Calculated properties

[PBEsol ΔSCF on r²SCAN+rVV10 geometries] a-SiO2 functionalized with OH at 4.1 groups/nm², C atom (in a molecule with no bond to the surface; bonded to H, 2 C and Ru; one of 5 alike) of intact adsorbed (2,4-dimethylpentadienyl)(ethylcyclopentadienyl)ruthenium, adsorbate coverage of 0.69 per nm² (remark: its lab check passed, but had no case like this; one small patch, and a learned potential made the glass; the surface is metastable, as it has a lower form): C 1s binding energy (referenced to the vacuum level of the adsorbate-free surface, calibrated to one measured line) = 289.97 eV
[r²SCAN ΔSCF on r²SCAN+rVV10 geometries] amorphous Al2O3 with 7.2 OH per nm², C atom (bonded to 3 H and S) of intact adsorbed MeSH, coverage 0.90 per nm² (remark: its lab check passed, but had no case like this; one small patch, and a learned potential made the glass; the surface is metastable, as it has a lower form): C 1s binding energy (referenced to the vacuum level of the adsorbate-free surface, calibrated to one measured line) = 291.09 eV
[r²SCAN ΔSCF on r²SCAN+rVV10 geometries] bare RuAl(110), C atom (bonded to O and Co, and to 2 Ru and Al of the surface; one of 3 alike) of intact adsorbed dicobalt hexacarbonyl tert-butylacetylene, coverage 1.00 per nm² (remark: its lab check passed, but had no case like this; at best metastable, as a reacted form is lower): E_B(C 1s) (E_F = 0, calibrated to one experimental line) = 285.30 eV
[RPBE ΔSCF on r²SCAN+rVV10 geometries] bare W(110), C atom (in C4H9S; bonded to 2 H and 2 C; one of 2 alike) of reacted BuSH (split into C4H9S (on W) and H (on W)), coverage 0.88 per nm² (remark: its lab check passed, but had no case like this; other products may be lower): E_B(C 1s) (E_F = 0, calibrated to one experimental line) = 284.82 eV
[PBEsol ΔSCF on r²SCAN+rVV10 geometries] O-covered Mo(110) (0.50 ML, threefold sites, 2×1), C atom (bonded to H and 2 C, and to Mo of the surface) of intact adsorbed (benzene)(1,3-cyclohexadiene)ruthenium, adsorbate coverage of 0.89 per nm² (remark: its lab check passed, but had no case like this; partly dissociated, with a bond stretched by over 18%; at best metastable, as a reacted form is lower): E_B(C 1s) (E_F = 0, calibrated to one experimental line) = 284.08 eV
[r²SCAN ΔSCF on r²SCAN+rVV10 geometries] bare (100)-oriented silicon surface with asymmetric dimers in a primitive (2×2) pattern, C atom (bonded to 3 H and C) of intact adsorbed EtOH, adsorbate coverage of 0.85 per nm²: C 1s binding energy (referenced to the vacuum level of the adsorbate-free surface, calibrated to one measured line) = 291.05 eV
[HSE06 ΔSCF on r²SCAN+rVV10 geometries] hydroxylated monoclinic HfO2 (001) facet with 7.6 μ-OH groups per nm², C atom (in C6H16HfN2; bonded to 3 H and N; one of 2 alike) of the adsorbed product of the step O-H* + O-Hf(NEtMe)3* → (O)2Hf(NEtMe)2* + HNEtMe (earlier: Hf(NEtMe)4 binds at O-H and loses NEtMe as HNEtMe), adsorbate coverage of 0.95 per nm² (remark: its lab check passed, but had no case like this; the product may have lower forms): C 1s binding energy (referenced to the vacuum level of the adsorbate-free surface, calibrated to one measured line) = 290.50 eV
[PBEsol ΔSCF on r²SCAN+rVV10 geometries] pristine iridium (111) substrate, C atom (bonded to 2 H and 2 C; C-C 1.51 to 1.52 Å) of intact adsorbed BuSH, adsorbate coverage of 0.98 per nm² (remark: its lab check passed, but had no case like this): E_B(C 1s) (E_F = 0, calibrated to one experimental line) = 284.28 eV
[r²SCAN ΔSCF on r²SCAN+rVV10 geometries] Ru(0001) with 1 ML of H in fcc sites, C atom (in C2H2F3O2; bonded to H, 2 O and C) of reacted CF3COOH (turned into C2H2F3O2 (with H from the slab, on Ru)), adsorbate coverage of 0.99 per nm² (remark: its lab check passed, but had no case like this; other products may be lower): E_B(C 1s) (E_F = 0, calibrated to one experimental line) = 288.00 eV
[RPBE ΔSCF on r²SCAN+rVV10 geometries] gaseous ethylenediamine, C atom (bonded to 2 H, N and C; one of 2 alike), free molecule: binding energy E_b of the carbon 1s level with respect to the vacuum level on a scale anchored to one measured peak = 291.25 eV, C 1s XPS peak shift in binding energy, referenced to C with 4 bonded H neighbours in CH4 vapour = 0.41 eV
[r²SCAN ΔSCF on r²SCAN+rVV10 geometries] bare amorphous InGaZnO4, C atom (in C2H5; bonded to 3 H and C) of reacted ZnEt2 (split into C2H5Zn (on O) and C2H5 (on In)), coverage 0.86 per nm² (remark: its lab check passed, but had no case like this; one small patch, and a learned potential made the glass; other products may be lower): C 1s binding energy (referenced to the vacuum level of the adsorbate-free surface, calibrated to one measured line) = 290.57 eV
[r²SCAN ΔSCF on r²SCAN+rVV10 geometries] CoSi2(111) (bare, Si-Co-Si termination), C atom (bonded to 2 H, N and C; one of 4 alike) of intact adsorbed Hf(NEtMe)4, adsorbate coverage of 0.91 per nm² (remark: its lab check passed, but had no case like this; the hole is probably overscreened in this small cell; a charge-transfer final state, so the main line may lie higher): E_B(C 1s) (E_F = 0, calibrated to one experimental line) = 286.26 eV
[r²SCAN ΔSCF on r²SCAN+rVV10 geometries] pristine rhodium (111) substrate, C atom (in C4MoO4; bonded to O and Mo; one of 2 alike) of reacted Mo(CO)6 (split into C4MoO4 (on Rh) and 2 × CO (on Rh)), adsorbate coverage of 1.01 per nm² (remark: its lab check passed, but had no case like this; other products may be lower): E_B(C 1s) (E_F = 0, calibrated to one experimental line) = 285.10 eV
[PBEsol ΔSCF on r²SCAN+rVV10 geometries] hydroxylated (0001) surface of wurtzite ZnO with 5.6 bridging OH groups per nm², C atom (in C2H5O; bonded to 2 H, O and C) of reacted EtOH (split into C2H5O (on Zn) and H (on O)), adsorbate coverage of 0.92 per nm² (remark: the slab has an unscreened polarization field; the slab's own field lowers the top's lines by roughly 0.2 eV against the substrate's; other products may be lower): C 1s binding energy (referenced to the vacuum level of the adsorbate-free surface, calibrated to one measured line) = 289.44 eV